DFT results

Crystal; Symmetry; Theory; Result
hexagonal MgPd₂H; P6₂22, hexagonal; r²SCAN; absolute value of the relative volume change upon uptake of its hydrogen 8.4 %
LaCu3Ga4O12; Im-3; r²SCAN; volume per atom 9.9 Å3/atom